Calculated properties

According to HSE06, V_O in an W(110)/m-HfO₂(010)/W(110) stack (d = 1.7 Å from the electrode's outermost plane, interface 1, 1 Hf + 2 W coordination, 9.4×10¹³ cm^-2) (remark: one site in one model; not checked against measurements) has a defect formation energy for electrons exchanged with the electrode Fermi level, with respect to O₂ molecules of 4.28 eV, an energy to transfer this site's O into an inner interstitial site of the electrode (negative if energetically favourable) of 4.94 eV and an interface segregation energy of O from this site, nearer interface (negative if favourable) of -0.51 eV.

According to LAK, V_N in a TaN(001)/a-SiO₂/TaN(001) stack with 4.0 extra O atoms per nm² (located in the electrode at a distance of 4.4 Å from interface #1, CN = 6 (Ta), areal concentration 8.0×10¹³ cm⁻²) (remark: one site in one model; not checked against measurements) has a defect formation energy for electrons exchanged with the electrode Fermi level, with respect to N₂ molecules of -0.28 eV.